First-principles data

Q: What does DFT (r2SCAN) give for a Zn atom (bonded to 4 O; 3.62 Å from the defect) at interstitial H (charge -1; as a hydroxyl; nearest metals Zn at 2.5 Å, Zn at 2.5 Å, Zn at 2.7 Å, Zn at 3.2 Å and Zn at 3.6 Å) in reduced-density amorphous InGaZnO₄ (ρ = 5.53 g cm⁻³) (remark: such values missed their lab check; a learned potential made the glass; it may ionize in a larger cell; metals trap two of the electrons, and in HSE06 such forms are almost never as stable as charge +1; includes a lasting rearrangement of the glass)?
A: The ⁶⁷Zn C_Q is -14.2 MHz and the electric field gradient asymmetry parameter is 0.62.